{"compound": "SiO2(0001) (α-quartz, 9.7 geminal silanols/nm²)", "system": "surface O atom (bonded to H and Si, and to In of the adsorbate; donating an H bond to O; 0.2 Å below the adsorbate-free surface's top heavy atom) beside intact adsorbed InMe3, surface concentration Γ = 0.70 nm⁻²", "method": "r2SCAN on r2SCAN+rVV10 geometries", "Bader charge of O (ground state) [e]": -1.52, "Bader charge of O (with the core hole, counting its charge) [e]": -0.91}